Calculated properties

BaF2 in Fm-3m, cleavage on the (110) plane, fluorite-type structure
functional: DFT-r2SCAN
remark: this method missed its lab check; leaves out plastic flow and lattice trapping
ideally brittle (Griffith) mode I toughness, minimised over crack front orientation: 0.262 MPa m^0.5
Griffith K_Ic for the toughest crack-front direction: 0.263 MPa m^0.5

Si in Fd-3m, cleavage on the (111) plane
functional: DFT-r2SCAN
remark: this method missed its lab check; leaves out plastic flow and lattice trapping
Griffith critical stress intensity factor K_Ic: 0.73 MPa m^0.5

TiSi$_2$ in Fddd, (011) cleavage, C54-type structure, setting with b < a < c
functional: DFT-r2SCAN
remark: this method missed its lab check; r2SCAN probably overstates the clean faces' magnetism; leaves out plastic flow and lattice trapping
ideally brittle (Griffith) mode I toughness, minimised over crack front orientation: 1.08 MPa m^0.5
Griffith K_Ic for the toughest crack-front direction: 1.13 MPa m^0.5

AuAl$_2$ in Fm$\bar{3}$m, (110) cleavage, CaF2-type
functional: DFT-r2SCAN
remark: this method missed its lab check; leaves out plastic flow and lattice trapping
ideally brittle (Griffith) mode I toughness, minimised over crack front orientation: 0.56 MPa m^0.5
Griffith K_Ic for the toughest crack-front direction: 0.60 MPa m^0.5

Al in Fm-3m, cleavage on the (111) plane
functional: DFT-r2SCAN
remark: this method missed its lab check; leaves out plastic flow and lattice trapping
ideally brittle (Griffith) mode I toughness, minimised over crack front orientation: 0.487 MPa m^0.5
Griffith K_Ic for the toughest crack-front direction: 0.488 MPa m^0.5

CaF2 in Fm-3m, cleavage on the (111) plane, fluorite-type structure
functional: DFT-r2SCAN
remark: this method missed its lab check; leaves out plastic flow and lattice trapping
ideally brittle (Griffith) mode I toughness, minimised over crack front orientation: 0.345 MPa m^0.5
Griffith K_Ic for the toughest crack-front direction: 0.347 MPa m^0.5

TiO$_2$ in P4$_2$/mnm, (110) cleavage, rutile prototype, Strukturbericht C4
functional: DFT-r2SCAN
remark: this method missed its lab check; may depend on the slab's thickness; leaves out plastic flow and lattice trapping
ideally brittle (Griffith) mode I toughness, minimised over crack front orientation: 0.66 MPa m^0.5
Griffith K_Ic for the toughest crack-front direction: 0.79 MPa m^0.5

LiF in Fm$\bar{3}$m, (100) cleavage
functional: DFT-r2SCAN
remark: this method missed its lab check; leaves out plastic flow and lattice trapping
ideally brittle (Griffith) mode I toughness, minimised over crack front orientation: 0.357 MPa m^0.5
Griffith K_Ic for the toughest crack-front direction: 0.361 MPa m^0.5

RuSi in Pm$\bar{3}$m, (111) cleavage
functional: DFT-r2SCAN
remark: this method missed its lab check; leaves out plastic flow and lattice trapping
ideally brittle (Griffith) mode I toughness, minimised over crack front orientation: 1.14 MPa m^0.5
Griffith K_Ic for the toughest crack-front direction: 1.15 MPa m^0.5

WSi2 in I4/mmm, cleavage on the (110) plane, C11b structure
functional: DFT-r2SCAN
remark: this method missed its lab check; leaves out plastic flow and lattice trapping
ideally brittle (Griffith) mode I toughness, minimised over crack front orientation: 1.50 MPa m^0.5
Griffith K_Ic for the toughest crack-front direction: 1.57 MPa m^0.5

CoAl in Pm-3m, cleavage on the (111) plane
functional: DFT-r2SCAN
remark: this method missed its lab check; r2SCAN probably overstates the clean faces' magnetism; leaves out plastic flow and lattice trapping
Griffith critical stress intensity factor K_Ic: 1.43 MPa m^0.5

Co in Fm$\bar{3}$m, (100) cleavage
functional: DFT-PBEsol
remark: this method missed its lab check; leaves out plastic flow and lattice trapping
ideally brittle (Griffith) mode I toughness, minimised over crack front orientation: 1.36 MPa m^0.5
Griffith K_Ic for the toughest crack-front direction: 1.40 MPa m^0.5

Ru in P63/mmc, cleavage on the (01-12) plane
functional: DFT-r2SCAN
remark: this method missed its lab check; leaves out plastic flow and lattice trapping
ideally brittle (Griffith) mode I toughness, minimised over crack front orientation: 1.91 MPa m^0.5
Griffith K_Ic for the toughest crack-front direction: 1.94 MPa m^0.5

Ag in Fm$\bar{3}$m, (111) cleavage
functional: DFT-r2SCAN
remark: this method missed its lab check; leaves out plastic flow and lattice trapping
ideally brittle (Griffith) mode I toughness, minimised over crack front orientation: 0.403 MPa m^0.5
Griffith K_Ic for the toughest crack-front direction: 0.416 MPa m^0.5

Nb in Im$\bar{3}$m, (100) cleavage
functional: DFT-r2SCAN
remark: this method missed its lab check; leaves out plastic flow and lattice trapping
ideally brittle (Griffith) mode I toughness, minimised over crack front orientation: 0.64 MPa m^0.5
Griffith K_Ic for the toughest crack-front direction: 0.66 MPa m^0.5

In in I4/mmm, (101) cleavage, body-centred tetragonal structure
functional: DFT-r2SCAN
remark: this method missed its lab check; in r2SCAN the structure is unstable, or nearly so, even before it's strained; leaves out plastic flow and lattice trapping
ideally brittle (Griffith) mode I toughness, minimised over crack front orientation: 0.112 MPa m^0.5
Griffith K_Ic for the toughest crack-front direction: 0.136 MPa m^0.5

RuAl in Pm$\bar{3}$m, (210) cleavage
functional: DFT-r2SCAN
remark: this method missed its lab check; r2SCAN probably overstates the clean faces' magnetism; leaves out plastic flow and lattice trapping
ideally brittle (Griffith) mode I toughness, minimised over crack front orientation: 1.29 MPa m^0.5
Griffith K_Ic for the toughest crack-front direction: 1.32 MPa m^0.5

ZrC in Fm-3m, cleavage on the (111) plane
functional: DFT-r2SCAN
remark: this method missed its lab check; may depend on the slab's thickness; r2SCAN probably overstates the clean faces' magnetism; leaves out plastic flow and lattice trapping
Griffith critical stress intensity factor K_Ic: 1.56 MPa m^0.5

Mo in Im$\bar{3}$m, (100) cleavage
functional: DFT-r2SCAN
remark: this method missed its lab check; r2SCAN probably overstates the clean faces' magnetism; leaves out plastic flow and lattice trapping
ideally brittle (Griffith) mode I toughness, minimised over crack front orientation: 1.57 MPa m^0.5
Griffith K_Ic for the toughest crack-front direction: 1.58 MPa m^0.5

ZrB$_2$ in P6/mmm, (0001) cleavage, AlB$_2$-type
functional: DFT-r2SCAN
remark: this method missed its lab check; r2SCAN probably overstates the clean faces' magnetism; leaves out plastic flow and lattice trapping
Griffith critical stress intensity factor K_Ic: 1.97 MPa m^0.5

PbTe in Fm-3m, cleavage on the (110) plane
functional: DFT-r2SCAN
remark: this method missed its lab check; leaves out plastic flow and lattice trapping
ideally brittle (Griffith) mode I toughness, minimised over crack front orientation: 0.188 MPa m^0.5
Griffith K_Ic for the toughest crack-front direction: 0.21 MPa m^0.5

C in P63/mmc, cleavage on the (0001) plane, graphitic structure
functional: r2SCAN+rVV10
remark: this method missed its lab check; leaves out plastic flow and lattice trapping
Griffith critical stress intensity factor K_Ic: 0.107 MPa m^0.5

CeO$_2$ in Fm$\bar{3}$m, (111) cleavage, CaF2-type
functional: DFT-r2SCAN
remark: this method missed its lab check; leaves out plastic flow and lattice trapping
Griffith critical stress intensity factor K_Ic: 0.61 MPa m^0.5

TaAl$_3$ in I4/mmm, (001) cleavage, TiAl3 prototype, Pearson symbol tI8
functional: DFT-r2SCAN
remark: this method missed its lab check; leaves out plastic flow and lattice trapping
ideally brittle (Griffith) mode I toughness, minimised over crack front orientation: 1.13 MPa m^0.5
Griffith K_Ic for the toughest crack-front direction: 1.14 MPa m^0.5

IrAl in Pm$\bar{3}$m, (110) cleavage
functional: DFT-r2SCAN
remark: this method missed its lab check; leaves out plastic flow and lattice trapping
ideally brittle (Griffith) mode I toughness, minimised over crack front orientation: 1.16 MPa m^0.5
Griffith K_Ic for the toughest crack-front direction: 1.20 MPa m^0.5